BiCu$_4$In$_4$Sb$_3$ in No. 215 | PET-OMat-S (machine-learned potential) | Voigt–Reuss–Hill shear modulus 6.36 GPa | aggregate Young's modulus Y (VRH) 18.44 GPa | maximum zone-centre phonon frequency ω$_{max}$ of the modelled cell 141.2 cm⁻¹ | InCuSb–InCuBi mixing energy (F$\bar{4}$3m endmembers as reference) 0.347 meV per atom | ν$_H$ 0.449 | v$_L$ (polycrystal) 2.990 km s⁻¹
As$_2$MgO$_6$ in No. 162, (11$\bar{2}$0) face, 9.6 Å thick layer | LDA | VBM depth below vacuum 7.86 eV
P$_2$ScTi$_2$Zr in No. 107, (100) face, 3.7 Å thick layer | GGA-PBEsol | E$_{surf}$ 2.10 J/m2
AgAlAu$_4$Mg$_2$ in No. 166, (11$\bar{2}$0) face, 6.8 Å thick layer | HSEsol (remark: doubtful: it includes the strain energy of another functional's geometry) | E$_{surf}$ 1.05 J/m2